| Crystal | Case | Method | Remark | Result |
|---|---|---|---|---|
| cleavage of the Al–O bond by aqueous OH⁻ in the AlF2(H2O)-OAl(OH)2(H2O) cluster model of Al2O3 | 3 additional explicit water molecules, 1 M etchant, hydrolysis | PBE0-D3(BJ)/SMD//B3LYP-D4 | this method missed its lab check; includes the metal's uptake of water; the metal may hold too few waters; forms with a further bridge, which can be much lower, were left out | G(reactant complex) − G(separated reactants) at 25 °C -50.5 kJ/mol |
| aqueous oxidation of the Si-Si bond of SiH(OSiH3)2-SiH3 (a cluster model of silicon's native oxide) by H2SO5 | one-step oxidation mechanism, with 3 additional explicit waters, etchant as a preformed complex at 1 M | ωB97M-V/SMD//B3LYP-D4 | this method missed its lab check | G(reactant complex) − G(separated reactants) at 25 °C 29.6 kJ/mol; ΔG‡ (separated-reactant reference), 2 Si-O bonds form while Si-Si and O-O break and 2 H transfer, 25 °C 96.5 kJ/mol; product-complex free energy at 25 °C, referenced to the free reactants -526.3 kJ/mol |
| oxidation of the In–P bond in the InP cluster model In(OH)2(H2O)-PH2 by H2O2 in aqueous solution | 4 more waters included explicitly, 1 mol dm⁻³ etchant, oxidation proceeds stepwise | r2SCAN-D4/SMD//B3LYP-D4 | this method missed its lab check; includes the metal's uptake of water; the metal may hold too few waters | G(reactant complex) − G(separated reactants) at 25 °C -27.9 kJ/mol; free energy of the first TS referenced to the isolated reactants, P-O forming, O-O breaking, 2 H transferred, T = 25 °C 40.3 kJ/mol; Gibbs energy of the first intermediate relative to the separated reactants, with the bond whole and no new group other than water on the metal after the oxidant has split, 25 °C -347.4 kJ/mol; ΔG(separated reactants → TS2) at 25 °C with 2 H transfers in TS2 -323.7 kJ/mol; relative free energy of the second intermediate (reference: separated reactants), bond not yet broken, oxidant already split, no new ligand apart from water on the metal, 25 °C -316.6 kJ/mol; free energy of the third transition state (In-P bond breaking) with respect to the isolated reactants at 25 °C -303.0 kJ/mol |
| H3PO4-promoted Si–N hydrolysis of the silicon nitride model cluster Si(NH2)3-NHSiH3 in water | 3 added explicit waters, c(etchant) = 1 mol/L, along the associative path | LC-ωPBE-D3(BJ)/SMD//B3LYP-D4 | this method missed its lab check | G(reactant complex) − G(separated reactants) at 25 °C -19.9 kJ/mol; free-energy difference at 25 °C (first intermediate, an adduct, minus separated reactants) -26.1 kJ/mol; ΔG(separated reactants → TS2) at 25 °C with 2 H transfers in TS2 -22.2 kJ/mol; relative Gibbs energy of the adduct INT2 (25 °C, separated reactants as zero) -73.2 kJ/mol; Gibbs energy of the third reaction intermediate (adduct) minus the summed Gibbs energies of the individual reactants at 25 °C -51.7 kJ/mol |